Calculated properties

- monoclinic silver(II,III) oxide (P2_1/c, monoclinic): vdW-DF-C09 heat of formation -0.17 eV per atom
- rhombohedral Sr3Zn3SiGe2 (R32, rhombohedral): optPBE-vdW heat of formation -0.52 eV per atom
- tetragonal Zr2Sn (I4/mcm, tetragonal): PBEsol heat of formation -0.51 eV per atom
- monoclinic Hf2NbVN4 (Cm, monoclinic): HSE06 (remark: doubtful: it includes the strain energy of another functional's geometry) heat of formation -1.46 eV per atom